First-principles data

[HSE06 hybrid DFT] Er₆NiI₁₀ (space group P1̄, no. 2) (remark: 4f levels left out): theoretical band gap = 1.03 eV
[r2SCANh] Cu₁₆Zn₈RuSi₇Te₁₆S₁₆ (space group P2, no. 3): theoretical band gap = 0.97 eV